Simulation summary

| Crystal | Space group | Theory | Volume [Å³/atom] |
|---|---|---|---|
| triclinic Zr2HfTiO8 | P1 | LDA | 11 |